formula  system  theory  remark  result
H2* → 2 H* on NH-precovered Ir(111) (7.8 NH/nm²)  1.03 nm² cell  harmonic transition-state theory on rev-vdW-DF2  this method missed its lab check on clean surfaces' barriers; the layer has a lower arrangement that the search missed; the barrier may be too high, as the path starts above the reactants' lowest state; counts from the reactant's rearranged layer; the top may be too high, as its layer is in a higher form than the reactant's; the saddle is mainly another motion than the bond's breaking  log10 γ (reaction probability per gas-phase collision with the surface, no blocking by the layer, 300 °C) -5.1
the reaction Al(CH3)3* → Al(CH3)2* + CH3* on Rh(211) precovered with 1.7 acac per nm²  1.78 nm² cell, acac: acetylacetonate  harmonic transition-state theory on r²SCAN+rVV10//rev-vdW-DF2  the same calculation in rev-vdW-DF2 missed its lab check on clean surfaces' barriers; any barrier to entering the layer is left out; only an estimate, as no saddle converged; the slab's lower magnetic state isn't used; may be too fast, as any rise to the separated fragments isn't counted  log10 γ (reaction probability per gas-phase collision with the surface, no blocking by the layer, 300 °C) 0.0
CH3CH2I* → CH3CHI* + H* on Ru(0001) precovered with 5.9 CH3/nm²  1.02 nm² cell  harmonic transition-state theory on r²SCAN+rVV10//rev-vdW-DF2  the same calculation in rev-vdW-DF2 missed its lab check on clean surfaces' barriers; the barrier may be too high, as the path starts above the reactants' lowest state; any barrier to entering the layer is left out  log10 γ (reaction probability per gas-phase collision with the surface, no blocking by the layer, 300 °C) -3.0
MoF5(ads) → MoF4(ads) + F(ads) on Mo(110) at a Si precoverage of 10.7 nm⁻²  1.12 nm² cell  harmonic transition-state theory on optB88-vdW//rev-vdW-DF2  the same calculation in rev-vdW-DF2 missed its lab check on clean surfaces' barriers; may be too fast, as any rise to the separated fragments isn't counted  log10 of the fraction of gas-phase collisions with the surface that lead to reaction at 300 °C 0.0